## OH* on Al/Cu-terminated θ-CuAl2(101), 1.41 nm² cell
optB88-vdW//rev-vdW-DF2 results
remark: not checked against measurements; the surface itself rearranges; at best metastable in rev-vdW-DF2; lies above a mixture of thinner and denser layers in rev-vdW-DF2; may be far too high, as forms that rebuild the surface were set aside
mean formation energy per adsorbate (10.7 per nm², against H2O(g) and H2(g)): -1.38 eV
mean formation energy per adsorbate (11.4 per nm², against H2O(g) and H2(g)): -1.35 eV

## atomic P adsorbed on the Al/Cu-terminated (001) surface of η2-CuAl (axis setting b < c < a), 1.23 nm² cell
RPBE//rev-vdW-DF2 results
remark: not checked against measurements; the surface itself rearranges
mean formation energy per adsorbate (6.5 per nm², against PH3(g) and H2(g)): -0.55 eV